{"formula": "C14H8Se2", "sg": "P2_1/c", "xc": "GW (G₀W₀@PBE)", "theoretical Eg (direct) [eV]": 4.194}
{"formula": "C4Cl3CoGeO4", "sg": "R3", "case": "pressure: 0.5 GPa", "xc": "HSE06+D3(BJ)", "theoretical Eg (direct) [eV]": 4.664}
{"formula": "S2Sc6Se2Te5", "sg": "C2/m", "case": "pressure: 1.5 GPa", "xc": "M08-SO", "theoretical Eg (direct) [eV]": 3.600}
{"formula": "AuI4Li3", "sg": "Amm2", "xc": "DSH", "theoretical Eg (direct) [eV]": 4.043}